Computed values

r2SCAN+rVV10 gives an isolated slab with 8 metal-atom layers built from bulk antipolar Pbca ZrO₂ in the (210) orientation (reference cell for hkl: 10.1 × 5.3 × 5.1 Å, adsorbate loading per face: 6 H₂O per 74 Å²) (remark: not checked against measurements) an effective co-ordination number of cation layer 1, counting inwards from each face and averaging the two of 6.8, an effective co-ordination number of cation layer 2, counting inwards from each face and averaging the two of 6.8, an effective co-ordination number of cation layer 3, counting inwards from each face and averaging the two of 6.8 and an effective co-ordination number of cation layer 4, counting inwards from each face and averaging the two of 6.8.
r2SCAN+rVV10 predicts that a free-standing (010) nanosheet of β-Ga₂O₃ (C2/m) containing 10 layers of cations (reference cell for hkl: 12.2 × 3.0 × 5.8 Å, adsorbate loading per face: 2 H₂O per 69 Å²) (remark: not checked against measurements; sensitive to the arrangement of H) has an effective coordination number (ECoN) of cation layer 1 from the higher-vacuum-level surface of 3.9, an effective coordination number (ECoN) of cation layer 2 from the higher-vacuum-level surface of 4.4, an effective coordination number (ECoN) of cation layer 3 from the higher-vacuum-level surface of 4.9, an effective coordination number (ECoN) of cation layer 4 from the higher-vacuum-level surface of 4.9, an effective coordination number (ECoN) of cation layer 5 from the higher-vacuum-level surface of 4.9 and an effective coordination number (ECoN) of cation layer 6 from the higher-vacuum-level surface of 4.9.